Calculations on orthorhombic PdNiGeSi(010) (space group Pmc2₁) (thickness t = 11.8 Å) with DFT (PBEsol) yield a density of states within about 0.2 eV of the Fermi level of 0.472 states/eV per atom.
With HSE06 hybrid DFT, we obtain for monoclinic FePtCo₂Mn₈ (space group Pm) (remark: doubtful: the cell isn't fully relaxed) a magnetic moment of 3.38 μB per atom.
Calculations on a neutral V(Zr) center (site 1 of 4) in tetragonal Zr₈C₄O (space group P4̄m2) (supercell size: 26 atoms) with DFT (PBEsol) yield a density of states within about 0.4 eV of the Fermi level of 0.565 states/eV per atom.
With r2SCAN meta-GGA, we obtain for a Mo(Ta) center in tetragonal MgTa₂Pd₉ (space group P4/mmm) (1 of 8 replaced) (remark: doubtful) a net spin moment of the cell of 2.248 μB.